Relaxed structures from a DFT study of the reaction Si3H8(g) → Si3H7* + H* (dissociative adsorption) at neighbouring atoms of two dimers in one row (bare Ge and bare Ge) on clean Ge(001)-2×1

They can include metastable forms and reference structures, such as a clean host or a free molecule. Learned potentials proposed many of the starting structures, and made any amorphous part.

A slab (Ge112H40Si3), relaxed in r2SCAN+rVV10 with the first 64 atoms held:
155
Lattice="16.001 0 0 0 16.001 0 0 0 27.5" pbc="T T F"
H 2 0.829 6
H 6 0.829 6
H 10.001 0.829 6
H 14.001 0.829 6
H 2 3.171 6
H 6 3.171 6
H 10.001 3.171 6
H 14.001 3.171 6
H 2 4.829 6
H 6 4.829 6
H 10.001 4.829 6
H 14.001 4.829 6
H 2 7.171 6
H 6 7.171 6
H 10.001 7.171 6
H 14.001 7.171 6
H 2 8.83 6
H 6 8.83 6
H 10.001 8.83 6
H 14.001 8.83 6
H 2 11.172 6
H 6 11.172 6
H 10.001 11.172 6
H 14.001 11.172 6
H 2 12.83 6
H 6 12.83 6
H 10.001 12.83 6
H 14.001 12.83 6
H 2 15.172 6
H 6 15.172 6
H 10.001 15.172 6
H 14.001 15.172 6
Ge 2 2 7
Ge 6 2 7
Ge 10.001 2 7
Ge 14.001 2 7
Ge 2 6 7
Ge 6 6 7
Ge 10.001 6 7
Ge 14.001 6 7
Ge 2 10.001 7
Ge 6 10.001 7
Ge 10.001 10.001 7
Ge 14.001 10.001 7
Ge 2 14.001 7
Ge 6 14.001 7
Ge 10.001 14.001 7
Ge 14.001 14.001 7
Ge 0 2 8.414
Ge 4 2 8.414
Ge 8.001 2 8.414
Ge 12.001 2 8.414
Ge 0 6 8.414
Ge 4 6 8.414
Ge 8.001 6 8.414
Ge 12.001 6 8.414
Ge 0 10.001 8.414
Ge 4 10.001 8.414
Ge 8.001 10.001 8.414
Ge 12.001 10.001 8.414
Ge 0 14.001 8.414
Ge 4 14.001 8.414
Ge 8.001 14.001 8.414
Ge 12.001 14.001 8.414
Ge 4.06 -0.001 9.828
Ge 7.987 -0.001 9.828
Ge 12.06 -0.001 9.827
Ge 15.984 0.004 9.821
Ge 4.014 4.001 9.828
Ge 7.941 4.001 9.829
Ge 12.017 3.997 9.821
Ge 15.941 4.001 9.827
Ge 4.056 8 9.826
Ge 7.984 8.001 9.824
Ge 12.061 8 9.82
Ge 15.978 7.996 9.817
Ge 4.016 12 9.824
Ge 7.945 12.001 9.826
Ge 12.024 12.005 9.817
Ge 15.941 12.002 9.82
Ge 2.022 0.005 11.145
Ge 9.978 3.994 11.146
Ge 2.014 7.993 11.135
Ge 10.031 7.999 11.14
Ge 1.969 12.001 11.14
Ge 9.987 12.007 11.135
Ge 1.97 4.003 11.154
Ge 10.031 15.998 11.155
Ge 14.031 0.001 11.33
Ge 5.971 4.003 11.336
Ge 13.97 4 11.329
Ge 6.025 8 11.33
Ge 14.027 7.999 11.326
Ge 5.976 12.001 11.33
Ge 13.975 12.004 11.325
Ge 6.03 15.999 11.336
Ge 2 2.002 12.541
Ge 10.002 1.997 12.543
Ge 1.996 6.006 12.543
Ge 10.001 5.994 12.521
Ge 1.983 9.987 12.509
Ge 10.017 10.013 12.507
Ge 2 14.007 12.52
Ge 10.005 13.993 12.543
Ge 6 2 12.797
Ge 14.001 2.001 12.792
Ge 5.999 6.005 12.801
Ge 13.985 5.999 12.789
Ge 6 10.001 12.788
Ge 14.001 10.001 12.78
Ge 6.001 13.996 12.8
Ge 14.016 14.003 12.79
Ge 3.914 1.87 14.138
Ge 11.916 1.878 14.137
Ge 0.086 2.126 14.133
Ge 8.086 2.132 14.138
Ge 0.072 5.864 14.128
Ge 8.115 5.873 14.095
Ge 3.908 6.134 14.144
Ge 11.9 6.141 14.131
Ge 3.869 9.881 14.068
Ge 11.916 9.857 14.118
Ge 0.083 10.148 14.119
Ge 8.131 10.12 14.066
Ge 0.102 13.862 14.131
Ge 8.093 13.868 14.142
Ge 3.885 14.131 14.093
Ge 11.929 14.139 14.13
Ge 8.993 0.003 14.927
Ge 3.008 3.999 14.929
Ge 11.004 4.007 14.91
Ge 0.939 8.005 14.905
Ge 11.061 11.998 14.908
Ge 0.996 15.998 14.91
Ge 8.965 8 15.017
Ge 3.038 12.003 15.018
H 6.058 8.109 15.476
H 5.944 11.889 15.467
Ge 11.386 0.003 15.746
Ge 0.613 3.999 15.743
Ge 8.62 4.017 15.732
Ge 3.326 8.037 15.705
Ge 8.673 11.965 15.703
Ge 3.381 15.985 15.733
Ge 11.419 8.007 15.786
Ge 0.582 11.998 15.788
H 8.09 8.114 16.753
H 3.917 11.894 16.75
Si 6.534 8.103 16.872
Si 5.474 11.903 16.865
H 6.243 6.815 17.546
H 5.768 13.195 17.532
Si 6.002 10.005 18.142
H 4.837 9.684 19.009
H 7.164 10.326 19.012

A slab (Ge112H40Si3), relaxed in r2SCAN+rVV10 with the first 64 atoms held:
155
Lattice="16.001 0 0 0 16.001 0 0 0 27.5" pbc="T T F"
H 2 0.829 6
H 6 0.829 6
H 10.001 0.829 6
H 14.001 0.829 6
H 2 3.171 6
H 6 3.171 6
H 10.001 3.171 6
H 14.001 3.171 6
H 2 4.829 6
H 6 4.829 6
H 10.001 4.829 6
H 14.001 4.829 6
H 2 7.171 6
H 6 7.171 6
H 10.001 7.171 6
H 14.001 7.171 6
H 2 8.83 6
H 6 8.83 6
H 10.001 8.83 6
H 14.001 8.83 6
H 2 11.172 6
H 6 11.172 6
H 10.001 11.172 6
H 14.001 11.172 6
H 2 12.83 6
H 6 12.83 6
H 10.001 12.83 6
H 14.001 12.83 6
H 2 15.172 6
H 6 15.172 6
H 10.001 15.172 6
H 14.001 15.172 6
Ge 2 2 7
Ge 6 2 7
Ge 10.001 2 7
Ge 14.001 2 7
Ge 2 6 7
Ge 6 6 7
Ge 10.001 6 7
Ge 14.001 6 7
Ge 2 10.001 7
Ge 6 10.001 7
Ge 10.001 10.001 7
Ge 14.001 10.001 7
Ge 2 14.001 7
Ge 6 14.001 7
Ge 10.001 14.001 7
Ge 14.001 14.001 7
Ge 0 2 8.414
Ge 4 2 8.414
Ge 8.001 2 8.414
Ge 12.001 2 8.414
Ge 0 6 8.414
Ge 4 6 8.414
Ge 8.001 6 8.414
Ge 12.001 6 8.414
Ge 0 10.001 8.414
Ge 4 10.001 8.414
Ge 8.001 10.001 8.414
Ge 12.001 10.001 8.414
Ge 0 14.001 8.414
Ge 4 14.001 8.414
Ge 8.001 14.001 8.414
Ge 12.001 14.001 8.414
Ge 4.06 -0.001 9.827
Ge 7.987 -0.001 9.828
Ge 12.062 -0.001 9.826
Ge 15.985 0.004 9.821
Ge 4.013 4.001 9.828
Ge 7.939 4.001 9.829
Ge 12.015 3.997 9.821
Ge 15.941 4.001 9.826
Ge 4.055 8 9.825
Ge 7.984 8.001 9.824
Ge 12.062 8 9.821
Ge 15.979 7.996 9.818
Ge 4.015 12 9.824
Ge 7.943 12.001 9.825
Ge 12.024 12.005 9.816
Ge 15.941 12.001 9.82
Ge 2.022 0.004 11.143
Ge 9.976 3.997 11.145
Ge 2.015 7.994 11.139
Ge 10.032 8 11.14
Ge 1.968 11.999 11.142
Ge 9.985 12.007 11.133
Ge 1.969 4.003 11.153
Ge 10.033 15.999 11.153
Ge 14.032 0 11.329
Ge 5.97 4.003 11.338
Ge 13.969 3.999 11.327
Ge 6.024 7.999 11.328
Ge 14.027 7.999 11.326
Ge 5.974 11.999 11.33
Ge 13.974 12.004 11.324
Ge 6.029 15.998 11.335
Ge 1.999 2.001 12.54
Ge 10.003 1.999 12.543
Ge 1.995 6.005 12.545
Ge 9.997 5.996 12.524
Ge 1.986 9.987 12.515
Ge 10.013 10.013 12.508
Ge 2 14.006 12.519
Ge 10.006 13.994 12.541
Ge 5.998 2 12.796
Ge 14.001 2.001 12.789
Ge 5.997 6.006 12.803
Ge 13.985 5.998 12.786
Ge 5.996 9.997 12.789
Ge 14.002 10.004 12.779
Ge 5.998 13.996 12.798
Ge 14.018 14.002 12.79
Ge 3.912 1.869 14.138
Ge 11.918 1.878 14.136
Ge 0.084 2.126 14.132
Ge 8.085 2.129 14.135
Ge 0.067 5.865 14.125
Ge 8.111 5.871 14.101
Ge 3.905 6.136 14.148
Ge 11.901 6.141 14.128
Ge 3.87 9.878 14.077
Ge 11.916 9.857 14.116
Ge 8.127 10.115 14.067
Ge 0.082 10.15 14.122
Ge 0.104 13.861 14.131
Ge 8.092 13.868 14.138
Ge 3.884 14.129 14.092
Ge 11.929 14.139 14.129
Ge 8.992 0.001 14.925
Ge 3.005 3.999 14.927
Ge 11.007 4.007 14.911
Ge 0.937 8.006 14.9
Ge 11.06 11.999 14.91
Ge 0.995 15.998 14.908
Ge 8.975 7.998 15.008
Ge 3.043 12.003 15.025
H 5.948 11.889 15.402
H 6.059 8.077 15.563
Ge 11.385 0.003 15.745
Ge 0.609 3.999 15.74
Ge 8.622 4.011 15.734
Ge 3.316 8.034 15.715
Ge 8.668 11.965 15.698
Ge 3.379 15.984 15.732
Ge 11.424 8.006 15.78
Ge 0.584 12 15.791
H 3.955 11.921 16.73
H 8.129 8.13 16.784
Si 5.519 11.947 16.811
Si 6.585 8.142 16.94
H 5.806 13.265 17.427
H 6.286 6.897 17.688
Si 6.067 10.092 18.14
H 4.906 9.798 19.022
H 7.231 10.435 18.996

A slab (Ge112H40Si3), relaxed in r2SCAN+rVV10 with the first 64 atoms held:
155
Lattice="16.001 0 0 0 16.001 0 0 0 27.5" pbc="T T F"
H 2 0.829 6
H 6 0.829 6
H 10.001 0.829 6
H 14.001 0.829 6
H 2 3.171 6
H 6 3.171 6
H 10.001 3.171 6
H 14.001 3.171 6
H 2 4.829 6
H 6 4.829 6
H 10.001 4.829 6
H 14.001 4.829 6
H 2 7.171 6
H 6 7.171 6
H 10.001 7.171 6
H 14.001 7.171 6
H 2 8.83 6
H 6 8.83 6
H 10.001 8.83 6
H 14.001 8.83 6
H 2 11.172 6
H 6 11.172 6
H 10.001 11.172 6
H 14.001 11.172 6
H 2 12.83 6
H 6 12.83 6
H 10.001 12.83 6
H 14.001 12.83 6
H 2 15.172 6
H 6 15.172 6
H 10.001 15.172 6
H 14.001 15.172 6
Ge 2 2 7
Ge 6 2 7
Ge 10.001 2 7
Ge 14.001 2 7
Ge 2 6 7
Ge 6 6 7
Ge 10.001 6 7
Ge 14.001 6 7
Ge 2 10.001 7
Ge 6 10.001 7
Ge 10.001 10.001 7
Ge 14.001 10.001 7
Ge 2 14.001 7
Ge 6 14.001 7
Ge 10.001 14.001 7
Ge 14.001 14.001 7
Ge 0 2 8.414
Ge 4 2 8.414
Ge 8.001 2 8.414
Ge 12.001 2 8.414
Ge 0 6 8.414
Ge 4 6 8.414
Ge 8.001 6 8.414
Ge 12.001 6 8.414
Ge 0 10.001 8.414
Ge 4 10.001 8.414
Ge 8.001 10.001 8.414
Ge 12.001 10.001 8.414
Ge 0 14.001 8.414
Ge 4 14.001 8.414
Ge 8.001 14.001 8.414
Ge 12.001 14.001 8.414
Ge 4.066 0 9.825
Ge 7.99 0 9.825
Ge 12.063 0.001 9.823
Ge 15.99 0.001 9.826
Ge 4.015 4 9.827
Ge 7.944 4.001 9.826
Ge 12.016 3.997 9.82
Ge 15.936 4.001 9.825
Ge 4.061 8.001 9.825
Ge 7.986 8.001 9.823
Ge 12.06 8 9.82
Ge 15.981 8 9.822
Ge 4.015 11.999 9.827
Ge 7.943 12 9.827
Ge 12.017 12.004 9.819
Ge 15.937 12.001 9.824
Ge 10.033 0 11.148
Ge 1.967 3.999 11.146
Ge 9.979 3.996 11.145
Ge 2.024 7.998 11.138
Ge 10.031 8 11.141
Ge 1.967 11.996 11.146
Ge 9.981 12.004 11.143
Ge 2.036 15.998 11.149
Ge 14.03 0.005 11.326
Ge 5.975 4 11.33
Ge 13.966 4.003 11.329
Ge 6.028 8.001 11.329
Ge 14.025 8.001 11.327
Ge 5.973 11.999 11.332
Ge 13.967 12.004 11.327
Ge 6.033 15.999 11.332
Ge 1.999 2 12.539
Ge 10.001 1.998 12.538
Ge 1.988 6.004 12.532
Ge 10.001 5.995 12.519
Ge 1.985 9.991 12.533
Ge 10.001 10.006 12.518
Ge 2.003 13.993 12.539
Ge 10.003 14.001 12.536
Ge 6.004 2 12.791
Ge 13.994 2.003 12.79
Ge 6.007 6.001 12.79
Ge 13.976 6.002 12.791
Ge 6.004 10 12.794
Ge 13.98 10.002 12.783
Ge 6.005 13.997 12.795
Ge 13.998 14.008 12.784
Ge 3.918 1.867 14.131
Ge 11.909 1.881 14.135
Ge 0.08 2.131 14.129
Ge 8.087 2.133 14.134
Ge 0.067 5.869 14.121
Ge 8.119 5.878 14.089
Ge 3.908 6.112 14.114
Ge 11.892 6.15 14.137
Ge 3.899 9.88 14.113
Ge 11.899 9.863 14.127
Ge 0.062 10.148 14.122
Ge 8.119 10.128 14.088
Ge 0.081 13.878 14.121
Ge 8.092 13.87 14.135
Ge 3.918 14.123 14.137
Ge 11.92 14.142 14.129
Ge 0.983 0.003 14.912
Ge 8.989 0.003 14.92
Ge 3.01 3.99 14.918
Ge 10.998 4.012 14.907
Ge 0.925 8.009 14.911
Ge 3.004 12.002 14.929
Ge 11.026 12.007 14.89
Ge 8.937 8.005 15.044
H 6.047 7.827 15.45
Ge 11.38 0.007 15.744
Ge 0.617 4.004 15.74
Ge 8.614 4.021 15.727
Ge 3.324 7.992 15.69
Ge 0.602 12.012 15.744
Ge 8.65 11.984 15.719
Ge 3.373 15.999 15.742
Ge 11.406 8.013 15.798
H 5.763 11.145 16.625
H 8.035 8.1 16.736
Si 6.465 8.089 16.842
H 6.202 6.909 17.703
Si 5.793 10.148 17.73
H 2.615 10.288 17.763
H 6.821 10.566 18.72
Si 3.687 10.022 18.756
H 3.482 8.693 19.381
H 3.618 11.068 19.812

A slab (Ge112H40Si3), relaxed in r2SCAN+rVV10 with the first 64 atoms held:
155
Lattice="16.001 0 0 0 16.001 0 0 0 27.5" pbc="T T F"
H 2 0.829 6
H 6 0.829 6
H 10.001 0.829 6
H 14.001 0.829 6
H 2 3.171 6
H 6 3.171 6
H 10.001 3.171 6
H 14.001 3.171 6
H 2 4.829 6
H 6 4.829 6
H 10.001 4.829 6
H 14.001 4.829 6
H 2 7.171 6
H 6 7.171 6
H 10.001 7.171 6
H 14.001 7.171 6
H 2 8.83 6
H 6 8.83 6
H 10.001 8.83 6
H 14.001 8.83 6
H 2 11.172 6
H 6 11.172 6
H 10.001 11.172 6
H 14.001 11.172 6
H 2 12.83 6
H 6 12.83 6
H 10.001 12.83 6
H 14.001 12.83 6
H 2 15.172 6
H 6 15.172 6
H 10.001 15.172 6
H 14.001 15.172 6
Ge 2 2 7
Ge 6 2 7
Ge 10.001 2 7
Ge 14.001 2 7
Ge 2 6 7
Ge 6 6 7
Ge 10.001 6 7
Ge 14.001 6 7
Ge 2 10.001 7
Ge 6 10.001 7
Ge 10.001 10.001 7
Ge 14.001 10.001 7
Ge 2 14.001 7
Ge 6 14.001 7
Ge 10.001 14.001 7
Ge 14.001 14.001 7
Ge 0 2 8.414
Ge 4 2 8.414
Ge 8.001 2 8.414
Ge 12.001 2 8.414
Ge 0 6 8.414
Ge 4 6 8.414
Ge 8.001 6 8.414
Ge 12.001 6 8.414
Ge 0 10.001 8.414
Ge 4 10.001 8.414
Ge 8.001 10.001 8.414
Ge 12.001 10.001 8.414
Ge 0 14.001 8.414
Ge 4 14.001 8.414
Ge 8.001 14.001 8.414
Ge 12.001 14.001 8.414
Ge 4.055 0.002 9.817
Ge 7.981 -0.001 9.819
Ge 12.06 0 9.818
Ge 15.983 0.004 9.818
Ge 4.021 4.001 9.832
Ge 7.947 3.999 9.832
Ge 12.015 4 9.821
Ge 15.938 4 9.826
Ge 4.067 7.999 9.824
Ge 7.993 8.005 9.835
Ge 12.057 8.002 9.828
Ge 15.99 7.999 9.826
Ge 4.014 11.999 9.825
Ge 7.943 12 9.823
Ge 12.018 11.998 9.817
Ge 15.938 11.998 9.82
Ge 2.024 0.011 11.137
Ge 10.028 0.017 11.134
Ge 1.969 4.003 11.147
Ge 2.036 8 11.145
Ge 1.966 11.999 11.142
Ge 9.981 11.986 11.138
Ge 9.985 4.018 11.153
Ge 10.038 7.993 11.171
Ge 6.018 0.013 11.318
Ge 14.028 0.009 11.318
Ge 5.978 4.009 11.344
Ge 13.966 4.006 11.325
Ge 6.028 7.986 11.334
Ge 14.03 7.985 11.323
Ge 5.975 11.99 11.328
Ge 13.969 11.989 11.322
Ge 1.996 2.001 12.54
Ge 9.997 2.009 12.525
Ge 1.996 6.003 12.54
Ge 1.994 10.003 12.538
Ge 1.982 14.009 12.512
Ge 9.997 13.999 12.488
Ge 9.969 5.994 12.558
Ge 9.969 10.016 12.551
Ge 5.993 1.999 12.798
Ge 13.982 2.006 12.781
Ge 6.026 6 12.824
Ge 13.97 5.996 12.8
Ge 5.987 9.991 12.79
Ge 13.995 9.984 12.779
Ge 5.954 14.008 12.761
Ge 14 14.001 12.759
Ge 8.075 13.992 14.03
Ge 3.906 1.867 14.142
Ge 11.9 1.871 14.127
Ge 0.066 2.136 14.119
Ge 8.102 2.159 14.1
Ge 0.069 5.866 14.123
Ge 3.916 6.128 14.13
Ge 11.883 6.136 14.144
Ge 11.916 9.776 14.123
Ge 3.909 9.859 14.138
Ge 8.08 9.925 14.107
Ge 0.076 10.116 14.124
Ge 0.071 13.864 14.109
Ge 3.877 14.129 14.11
Ge 11.91 14.158 14.077
Ge 8.122 5.936 14.154
Ge 0.944 -0.001 14.895
Ge 3.007 4.003 14.919
Ge 10.984 4.001 14.903
Ge 0.975 7.988 14.919
Ge 2.999 11.989 14.905
Ge 11.202 11.968 14.859
Ge 8.981 0.052 15.019
Ge 8.738 11.986 15.284
Ge 8.809 7.958 15.384
Ge 0.613 3.998 15.737
Ge 8.607 4.012 15.716
Ge 3.366 7.99 15.749
Ge 0.607 11.997 15.73
Ge 3.323 15.986 15.732
Ge 11.356 7.975 15.797
Ge 11.435 15.989 15.758
H 5.424 13.258 16.511
H 6.122 0.724 16.578
H 8.094 7.998 16.753
H 8.375 15.915 16.841
Si 6.958 15.87 17.451
Si 8.202 12.241 17.593
Si 6.312 13.624 17.65
H 7.926 10.928 18.233
H 9.323 12.9 18.319
H 7.163 0.518 18.771
H 5.53 13.514 18.911

A slab (Ge112H40Si3), relaxed in r2SCAN+rVV10 with the first 64 atoms held:
155
Lattice="16.001 0 0 0 16.001 0 0 0 27.5" pbc="T T F"
H 2 0.829 6
H 6 0.829 6
H 10.001 0.829 6
H 14.001 0.829 6
H 2 3.171 6
H 6 3.171 6
H 10.001 3.171 6
H 14.001 3.171 6
H 2 4.829 6
H 6 4.829 6
H 10.001 4.829 6
H 14.001 4.829 6
H 2 7.171 6
H 6 7.171 6
H 10.001 7.171 6
H 14.001 7.171 6
H 2 8.83 6
H 6 8.83 6
H 10.001 8.83 6
H 14.001 8.83 6
H 2 11.172 6
H 6 11.172 6
H 10.001 11.172 6
H 14.001 11.172 6
H 2 12.83 6
H 6 12.83 6
H 10.001 12.83 6
H 14.001 12.83 6
H 2 15.172 6
H 6 15.172 6
H 10.001 15.172 6
H 14.001 15.172 6
Ge 2 2 7
Ge 6 2 7
Ge 10.001 2 7
Ge 14.001 2 7
Ge 2 6 7
Ge 6 6 7
Ge 10.001 6 7
Ge 14.001 6 7
Ge 2 10.001 7
Ge 6 10.001 7
Ge 10.001 10.001 7
Ge 14.001 10.001 7
Ge 2 14.001 7
Ge 6 14.001 7
Ge 10.001 14.001 7
Ge 14.001 14.001 7
Ge 0 2 8.414
Ge 4 2 8.414
Ge 8.001 2 8.414
Ge 12.001 2 8.414
Ge 0 6 8.414
Ge 4 6 8.414
Ge 8.001 6 8.414
Ge 12.001 6 8.414
Ge 0 10.001 8.414
Ge 4 10.001 8.414
Ge 8.001 10.001 8.414
Ge 12.001 10.001 8.414
Ge 0 14.001 8.414
Ge 4 14.001 8.414
Ge 8.001 14.001 8.414
Ge 12.001 14.001 8.414
Ge 4.055 0.002 9.817
Ge 7.981 -0.001 9.819
Ge 12.06 0 9.818
Ge 15.983 0.004 9.818
Ge 4.02 4.001 9.831
Ge 7.947 3.999 9.832
Ge 12.014 4 9.821
Ge 15.938 4 9.825
Ge 4.067 7.999 9.824
Ge 7.993 8.005 9.834
Ge 12.057 8.002 9.828
Ge 15.99 8 9.826
Ge 4.014 11.999 9.825
Ge 7.944 12 9.822
Ge 12.019 11.998 9.817
Ge 15.938 11.998 9.82
Ge 2.024 0.011 11.136
Ge 10.027 0.014 11.134
Ge 1.969 4.003 11.147
Ge 2.036 8 11.145
Ge 1.967 11.999 11.141
Ge 9.982 11.983 11.139
Ge 9.984 4.016 11.154
Ge 10.038 7.991 11.171
Ge 6.018 0.013 11.318
Ge 14.028 0.009 11.318
Ge 5.978 4.009 11.343
Ge 13.966 4.006 11.325
Ge 6.028 7.986 11.334
Ge 14.03 7.986 11.323
Ge 5.976 11.99 11.327
Ge 13.969 11.99 11.322
Ge 1.996 2.001 12.54
Ge 9.996 2.006 12.526
Ge 1.997 6.002 12.54
Ge 1.995 10.002 12.538
Ge 1.982 14.009 12.512
Ge 9.998 13.996 12.489
Ge 9.97 5.993 12.559
Ge 9.97 10.013 12.55
Ge 5.993 1.999 12.797
Ge 13.982 2.006 12.782
Ge 6.027 6 12.824
Ge 13.97 5.996 12.8
Ge 5.988 9.991 12.79
Ge 13.995 9.985 12.779
Ge 5.955 14.008 12.76
Ge 14.001 14.002 12.76
Ge 8.075 13.991 14.031
Ge 3.906 1.868 14.141
Ge 11.9 1.874 14.126
Ge 0.067 2.136 14.119
Ge 8.099 2.16 14.102
Ge 0.07 5.867 14.123
Ge 3.916 6.129 14.129
Ge 11.884 6.14 14.145
Ge 11.915 9.78 14.123
Ge 3.909 9.859 14.137
Ge 8.081 9.926 14.107
Ge 0.076 10.117 14.123
Ge 0.073 13.865 14.109
Ge 3.878 14.13 14.109
Ge 11.911 14.161 14.079
Ge 8.122 5.938 14.154
Ge 0.947 0 14.896
Ge 3.007 4.004 14.918
Ge 10.984 4.005 14.902
Ge 0.975 7.989 14.918
Ge 3 11.99 14.903
Ge 11.203 11.971 14.862
Ge 8.98 0.053 15.016
Ge 8.739 11.986 15.285
Ge 8.81 7.959 15.385
Ge 0.613 3.999 15.737
Ge 8.608 4.014 15.716
Ge 3.366 7.99 15.748
Ge 0.608 11.998 15.729
Ge 3.328 15.987 15.731
Ge 11.357 7.979 15.799
Ge 11.433 15.993 15.757
H 5.438 13.288 16.503
H 6.13 0.761 16.691
H 8.094 7.998 16.753
H 8.38 15.916 16.845
Si 6.987 15.869 17.504
Si 8.195 12.227 17.594
Si 6.317 13.627 17.656
H 7.901 10.909 18.217
H 9.318 12.864 18.334
H 7.248 0.467 18.838
H 5.521 13.503 18.908
